formula & space group & functional & lightness (L*) & a* & b* & chroma in the CIE L*a*b* colour space \\
\hline
PtVS₂ & R3̄m, no. 166 & r2SCAN & 78 & 0.00 & 6 & 6 \\